First-principles data

Li4ZrRuO6 (C2, monoclinic) was studied in HSE06, where its calculated band gap equals 1.78 eV.
Within r²SCAN, PaVCo2H6 (R-3m, rhombohedral) is found to have a mean Bader charge (Pa) of 2.05 e, a mean Bader charge (V) of 1.21 e, a mean Bader charge (Co) of -0.16 e and a mean Bader charge (H) of -0.49 e.
Na2Sc2ZrS6 (C2/m) was studied in r²SCAN, where its formation energy equals -1.96 eV/atom.
Hf2S (P63/mmc) was studied in r²SCAN, where its mean Bader charge (Hf) equals 0.72 e and its mean Bader charge (S) equals -1.44 e.
Within r²SCAN, Pa2Ru6P (Fm-3m, cubic) is found to have a nearest neighbours (Ru–P) of 2.21 Å and a nearest neighbours (Pa–Ru) of 2.95 Å.
Within r²SCAN, Cr2RhB2 (Immm) is found to have an elastic constant (C44) of 29.7 GPa, an elastic constant (C55) of 163 GPa and an elastic constant (C66) of 192 GPa.
AlCr5S8 (F-43m, cubic) was studied in r²SCAN, where its field gradient Vzz (Al) equals 0.00 ×10²¹ V/m².
Within r²SCAN, Zr2Ni6Si (C2/m, monoclinic) is found to have a volume of 12.7 Å³/atom.
Nb3CSe3 (P21/m, monoclinic) was studied in r²SCAN, where its states at the Fermi level equals 0.34 per eV per atom.
Within r²SCAN, TiV4S8 (P63/mmc, hexagonal) is found to have a magnetisation of 0.014 T and a spin polarisation at Fermi level of 54 %.
AuSb2As (Cm, monoclinic) was studied in r²SCAN, where its interband ε2 (0.5 eV) equals 46, its interband ε2 (0.75 eV) equals 65, its interband ε2 (1 eV) equals 50, its interband ε2 (1.25 eV) equals 42, its interband ε2 (1.5 eV) equals 38 and its interband ε2 (2 eV) equals 32.
Bi2CuO4 (I4/mmm) was studied in r²SCAN, where its electron mass (in the ab plane) equals 0.53 m_e.
Within r²SCAN, Sc3Ag2Ga4 (C2/m, monoclinic) is found to have a resistivity times mean free path along worst axis of 22.3 ×10⁻¹⁶ Ω m².
Ba2Be2PuO6 (R-3m) was studied in r²SCAN, where its hole mass (in the ab plane) equals 7.5 m_e and its hole mass (along c) equals 8.1 m_e.
Within r²SCAN, VCoIrGa (F-43m, cubic) is found to have a shear modulus of 83.8 GPa, a Young's modulus of 224 GPa, a Poisson ratio of 0.34, a density of 11.8 g/cm³, a hydrostatic bulk modulus of 230 GPa and a universal anisotropy index of 2.1.
Hf2Ni2Bi (P4/mbm, tetragonal) was studied in r²SCAN, where its interband ε2 (3 eV) equals 21 and its interband ε2 (5 eV) equals 10.
HfAgB (Cmcm, orthorhombic) was studied in r²SCAN, where its volume equals 14.0 Å³/atom.
Within r²SCAN, IrZn8Ga2 (C2/m) is found to have a calculated band gap with spin-orbit coupling of 0.00 eV.
CuHgF4 (I4/mcm) was studied in r²SCAN+U, where its sizes of spin moments (with spin-orbit coupling, Cu) equals 0.78 μB.
Within r²SCAN, CaLaPdSn2 (C2/m, monoclinic) is found to have an electrons per atom (filled shells, La 5d) of 2.2, a band centre from the Fermi level (filled shells, La 5d) of -2.07 eV, an electrons per atom (filled shells, La 4f) of 0.2, a band centre from the Fermi level (filled shells, La 4f) of -1.54 eV, an electrons per atom (filled shells, Pd 4d) of 9.3 and a band centre from the Fermi level (filled shells, Pd 4d) of -2.97 eV.
Within r²SCAN + SOC, C8H6BCl2N (P-1, triclinic) is found to have a valence spin splitting of 0.00 meV, a valence spin splitting coefficient α of 0.00 eV Å, a conduction spin splitting of 0.00 meV and a conduction spin splitting coefficient α of 0.00 eV Å.
Within r²SCAN, LaAsO4 (I41/a, tetragonal) is found to have an electrons per atom (filled shells, La 5d) of 1.0, a band centre from the valence band top (filled shells, La 5d) of -2.74 eV, an electrons per atom (filled shells, La 4f) of 0.2, a band centre from the valence band top (filled shells, La 4f) of -1.70 eV, an electrons per atom (filled shells, As 4s) of 0.5 and a band centre from the valence band top (filled shells, As 4s) of -7.80 eV.
Hf3Ta3N (Fd-3m) was studied in r²SCAN, where its shear modulus equals 63.6 GPa, its Young's modulus equals 170 GPa, its Poisson ratio equals 0.34, its density equals 14.8 g/cm³, its hydrostatic bulk modulus equals 173 GPa and its universal anisotropy index equals 0.14.
Within r²SCAN, Zr2FeIr (Fm-3m, cubic) is found to have a mean Bader basin volume (Zr) of 13.4 Å³, a mean Bader basin volume (Fe) of 16.5 Å³ and a mean Bader basin volume (Ir) of 25.6 Å³.
Within r²SCAN, ScHf3Zr2N6 (C2/m) (remark: metallic, and in good metals electrons carry most of the heat) is found to have a bulk over shear modulus of 1.55, a longitudinal sound speed of 6.96 km/s, a transverse sound speed of 4.10 km/s, a mean sound speed of 4.54 km/s, a Debye temperature of 595 K and a minimum lattice thermal conductivity of 1.6 W/(m K).
Within r²SCAN, Sc3NiAu2 (P4/mmm) is found to have a bulk modulus of 116 GPa.
Within r²SCAN+rVV10, KMgInBr6 (P-31c, trigonal) is found to have an electrons per atom (filled shells, K 3p) of 6.0, a band centre from the valence band top (filled shells, K 3p) of -11.63 eV, an electrons per atom (filled shells, In 5s) of 0.9, a band centre from the valence band top (filled shells, In 5s) of -5.37 eV, an electrons per atom (filled shells, In 5p) of 1.5 and an electrons per atom (filled shells, Br 4p) of 5.5.
Within r²SCAN, BaIrZnGa2 (P4/mmm) is found to have an electrons per atom (filled shells, Ba 5p) of 5.9, a band centre from the Fermi level (filled shells, Ba 5p) of -14.20 eV, an electrons per atom (filled shells, Ir 5d) of 8.2, a band centre from the Fermi level (filled shells, Ir 5d) of -3.61 eV, an electrons per atom (filled shells, Zn 3d) of 10 and a band centre from the Fermi level (filled shells, Zn 3d) of -7.54 eV.
BaSrCu2S2F2 (P4mm) was studied in r²SCAN, where its electron density of states mass equals 0.82 m_e, its effective density of conduction states at 300 K equals 1.9e+19 per cm³, its distance to the next conduction band equals 0.07 eV, its hole mass equals 1.4 m_e, its hole density of states mass equals 4.3 m_e and its effective density of valence states at 300 K equals 2.3e+20 per cm³.
Within r²SCAN, Ta4Rh5Zn (P4/mmm) is found to have an absorption of a small sphere in water (400 to 700 nm) of 12 μm²/μm³ and an absorption of a small sphere in water (700 to 1350 nm) of 5.8 μm²/μm³.
Within r²SCAN, BiReO4(OH)2 (P1) is found to have a calculated least direct gap with spin-orbit coupling of 2.40 eV.
Within r²SCAN, Ti2Rh4Zn3 (P-3m1, trigonal) is found to have a resistivity times mean free path along worst axis of 18.9 ×10⁻¹⁶ Ω m².